shorted metal-ferroelectric-metal structure of Pca2_1 Hf0.5Zr0.5O2(001) with Ti-terminated TiN(111) as top and bottom electrodes, 8 cation planes thick, ordered alloy, rock-salt TiN strained to fit the film, abrupt single-domain model, polarization counted from cubic fluorite, with 1/2 O added and 1/2 H added for each outermost cation at its top interface by RPBE on r2SCAN+rVV10 geometries (remark: not checked against measurements) => ΦBn(P↑) − ΦBn(P↓), averaged over both interfaces 0.39 eV, Eup − E_down per unit area -0.21 J/m2